Computed values

compound; symmetry; case; method; remark; result
H2NiSO5; C2/c; -1% uniaxial strain along [001]; PBE; doubtful; hole mass (harmonic mean over directions) 4.481 m_e
Y2GeO5; C2/c; +1.6% biaxial strain in the (001) plane; PBE; doubtful; hole mass (harmonic mean over directions) 2.198 m_e
CaGa4O7; C2/c, no. 15; -; PBE; doubtful; hole mass (harmonic mean over directions) 1.774 m_e
Li6PAs; P-6m2, no. 187; +4.5% (10-10) biaxial strain, out-of-plane dimension fixed; AM05; -; "hole mass (harmonic mean over directions) 0.447 m_e; energy relative to the unstrained cell 17.03 meV/atom; mean in-plane stress, positive in tension 3.516 GPa"
Mg2ZnHgSTe3; Pmm2, no. 25; -; r2SCAN; -; hole mass (harmonic mean over directions) 0.540 m_e
RbLiTa2O6; R32; on the lattice of KLiTa2O6; PBE; -; hole mass (harmonic mean over directions) 1.828 m_e
tetragonal BaTiO3; P4mm, no. 99; +1.5% biaxial strain parallel to (100); LDA; doubtful; hole mass (harmonic mean over directions) 1.129 m_e
Ge3Si5; Cm, no. 8; +3% axial strain along [100] at fixed cross-section; PBEsol; doubtful: the gap is so narrow that the bands may be inverted; hole mass (harmonic mean over directions) 0.161 m_e